Computed values

We ran MACE-MPA-0 (machine-learned potential) on zirconium orthogermanate [I4₁/amd] and found that its elastic constant C44 is 79.37 GPa, its Poisson's ratio (Hill average) is 0.321, its longitudinal speed of sound in a polycrystal is 7.503 km/s, its transverse speed of sound in a polycrystal is 3.854 km/s and its elastic Debye temperature is 558.0 K. We ran Stillinger-Weber (force field) on Cd2Hg3Zn3S8 [P3m1] and found that its elastic constant C44 is 27.03 GPa, its Poisson's ratio (Hill average) is 0.323, its longitudinal speed of sound in a polycrystal is 4.599 km/s, its transverse speed of sound in a polycrystal is 2.353 km/s and its elastic Debye temperature is 276.4 K. When TaWN [P4/nmm] is calculated with PET-OMAD-S (machine-learned potential), the elastic constant C44 is 151.9 GPa, the Poisson's ratio (Hill average) is 0.283, the longitudinal speed of sound in a polycrystal is 5.608 km/s, the transverse speed of sound in a polycrystal is 3.084 km/s and the elastic Debye temperature is 443.7 K. When Ca₂Pd₃Ga [R-3m] is calculated with MACE-MPA-0 (machine-learned potential), the elastic constant C44 is 24.03 GPa, the Poisson's ratio (Hill average) is 0.308, the longitudinal speed of sound in a polycrystal is 4.325 km/s, the transverse speed of sound in a polycrystal is 2.277 km/s and the elastic Debye temperature is 282.5 K. When Zr₃Sc₂Zn [P4/mmm] is calculated with PET-OMAD-S (machine-learned potential), the elastic constant C44 is 46.75 GPa, the Poisson's ratio (Hill average) is 0.308, the longitudinal speed of sound in a polycrystal is 4.532 km/s, the transverse speed of sound in a polycrystal is 2.386 km/s and the elastic Debye temperature is 287.8 K. When Ba2ZrPdO6 [Fm-3m] is calculated with BEEF-vdW, the elastic constant C44 is 79.36 GPa, the Poisson's ratio (Hill average) is 0.244, the longitudinal speed of sound in a polycrystal is 6.200 km/s, the transverse speed of sound in a polycrystal is 3.610 km/s and the elastic Debye temperature is 492.0 K. When Bi₃AsTe₆ [R3m] is calculated with MACE-MPA-0+D3(BJ) (machine-learned potential), the elastic constant C44 is 26.72 GPa and the Poisson's ratio (Hill average) is 0.304. We ran PET-OMat-S (machine-learned potential) on GaAl₆P₂As₅ [R3m] and found that its elastic constant C44 is 36.42 GPa, its Poisson's ratio (Hill average) is 0.255, its Vickers hardness (empirical estimate) is 6.210 GPa, its longitudinal speed of sound in a polycrystal is 5.992 km/s, its transverse speed of sound in a polycrystal is 3.437 km/s and its elastic Debye temperature is 401.1 K. When Pb3MgSe2Te2 [R3m] is calculated with PET-MAD-S 1.6 (machine-learned potential), the elastic constant C44 is 29.40 GPa, the Poisson's ratio (Hill average) is 0.294, the longitudinal speed of sound in a polycrystal is 3.107 km/s, the transverse speed of sound in a polycrystal is 1.679 km/s and the elastic Debye temperature is 179.5 K. We ran PET-OMAD-S (machine-learned potential) on Sr₃Au₂Mg₂P₄ [P-3m1] and found that its elastic constant C44 is 38.41 GPa, its Poisson's ratio (Hill average) is 0.234, its longitudinal speed of sound in a polycrystal is 4.542 km/s, its transverse speed of sound in a polycrystal is 2.675 km/s and its elastic Debye temperature is 312.2 K. We ran PET-OMat-S (machine-learned potential) on calcium thioaluminate [I422] and found that its elastic constant C44 is 22.96 GPa, its Poisson's ratio (Hill average) is 0.270, its longitudinal speed of sound in a polycrystal is 5.371 km/s, its transverse speed of sound in a polycrystal is 3.015 km/s and its elastic Debye temperature is 354.9 K. We ran PET-OMat-S (machine-learned potential) on HfTiNbSn [P4mm] and found that its elastic constant C44 is 65.95 GPa, its Poisson's ratio (Hill average) is 0.324, its longitudinal speed of sound in a polycrystal is 4.430 km/s, its transverse speed of sound in a polycrystal is 2.262 km/s and its elastic Debye temperature is 279.2 K.